HSEsol predicts that Cu3TeS3Cl (R3m) (ε_biax = +0.5% in the (11-20) plane) has a calculated band gap of 1.65 eV.
DFT (LDA) gives platinum dibismuthide (I4/mmm) (ε_biax = +2% in the (001) plane) a density of states within about 0.2 eV of the Fermi level of 0.454 states/eV per atom.
GLLB-SC gives CdPbS2 (P3m1) (at 0.5 GPa) (remark: doubtful) a hole mass (harmonic mean over directions) of 0.843 m_e.
DFT-PBE predicts that TaZr3Ba4O12 (Im-3m) has a volume of 15.0 Å³/atom.